DFT results

Within transition-state theory on r²SCAN+rVV10 (no better than guessing on published processes), the initial uptake of tricarbonyl(trimethylenemethane)ruthenium after the inhibitor 3-hexyne (100 Pa; a layer with a one-molecule gap in each cell wherever it stays) on bare Ru(0001) versus AlN(0001), with NH2 on three in four of the top Al atoms and NH3 on the rest (precursor at 10 Pa) (remark: this method missed its lab check on sticking probabilities; first steps on ideal surfaces, not a film's selectivity; this approach missed its lab check on selectivity; uptake on AlN may be too low; uptake on Ru(0001) is rough) is found to have a lg of the substrate-to-substrate uptake rate ratio, Ru(0001) divided by AlN, T = 150 °C of 7.4, a lg of the substrate-to-substrate uptake rate ratio, Ru(0001) divided by AlN, T = 250 °C of 5.8 and a lg of the substrate-to-substrate uptake rate ratio, Ru(0001) divided by AlN, T = 350 °C of 4.7.